Task: estimate the r2SCAN+rVV10 result for tetragonal zinc silicon arsenide (ZnSiAs2) in P-42c, no. 112 (temperature: 300).
Answer: lattice thermal conductivity along the c axis at 300 K (BTE, r2SCAN) 21.17 W/m-K
In the lab, ZnSiAs2 (I-42d) shows a thermal conductivity of 14 W/(m K) (298 K).

Task: estimate the r2SCAN result for SnGeO4 in Cmmm (temperature: 300, grain: 20).
Answer: lattice thermal conductivity along the c axis at 300 K (BTE, r2SCAN) 38.97 W/m-K

Q: What does r2SCAN give for tetragonal BePt4S5 in P-4m2, no. 115 (temperature: 300)?
A: The lattice thermal conductivity along the c axis at 300 K (BTE, r2SCAN) is 15.52 W/m-K.

Task: estimate the r2SCAN+rVV10 result for hexagonal LiScS2 in P63mc, no. 186 (temperature: 300, grain: 20).
Answer: lattice thermal conductivity along the c axis at 300 K (BTE, r2SCAN) 5.70 W/m-K

Task: estimate the r2SCAN result for trigonal MgGe3O6 in P312, no. 149 (temperature: 300).
Answer: lattice thermal conductivity along the c axis at 300 K (BTE, r2SCAN) 22.61 W/m-K and r2SCAN gain in phonon thermal conductivity at 300 K with all elements monoisotopic 3.5 %

Task: estimate the r2SCAN result for rhombohedral ScTa3S6 in R32, no. 155 (temperature: 300).
Answer: lattice thermal conductivity along the c axis at 300 K (BTE, r2SCAN) 11.52 W/m-K

Q: What does r2SCAN give for tetragonal beryllium silicate (Be2SiO4) in I-42d, no. 122 (temperature: 300)?
A: The lattice thermal conductivity along the c axis at 300 K (BTE, r2SCAN) is 84.36 W/m-K and the r2SCAN lattice thermal conductivity to linear CTE ratio κ_L/α at 300 K is 22.33 MW/m.

Q: What does r2SCAN give for rhombohedral PtSnS in R3, no. 146 (temperature: 300)?
A: The lattice thermal conductivity along the c axis at 300 K (BTE, r2SCAN) is 7.33 W/m-K.

Q: What does r2SCAN give for rhombohedral Mg4ZnS5 in R3m, no. 160 (temperature: 300, grain: 20)?
A: The lattice thermal conductivity along the c axis at 300 K (BTE, r2SCAN) is 9.87 W/m-K.

Q: What does r2SCAN+rVV10 give for Zn2AuGaTe4 in I-42m (temperature: 300)?
A: The lattice thermal conductivity along the c axis at 300 K (BTE, r2SCAN) is 1.37 W/m-K.

Task: estimate the r2SCAN result for tetragonal Pt5SeS4 in P42/m, no. 84 (temperature: 300).
Answer: lattice thermal conductivity along the c axis at 300 K (BTE, r2SCAN) 44.74 W/m-K

Q: What does r2SCAN give for ZnGeN2 in Pmc21 (temperature: 300, grain: 20)?
A: The lattice thermal conductivity along the c axis at 300 K (BTE, r2SCAN) is 72.91 W/m-K.

Task: estimate the r2SCAN+rVV10 result for rhombohedral BaSr3Zn4Sn19 in R3m, no. 160 (temperature: 300).
Answer: lattice thermal conductivity along the c axis at 300 K (BTE, r2SCAN) 0.35 W/m-K

Task: estimate the r2SCAN+rVV10 result for monoclinic As2Te2Se in P21/c, no. 14 (temperature: 300).
Answer: lattice thermal conductivity along the c axis at 300 K (BTE, r2SCAN) 1.73 W/m-K

Q: What does r2SCAN give for tetragonal NaPb4LaSe6 in I41/amd, no. 141 (temperature: 300)?
A: The lattice thermal conductivity along the c axis at 300 K (BTE, r2SCAN) is 0.89 W/m-K.

Task: estimate the r2SCAN result for orthorhombic CdZnTeS in Pmm2, no. 25 (temperature: 300).
Answer: lattice thermal conductivity along the c axis at 300 K (BTE, r2SCAN) 5.61 W/m-K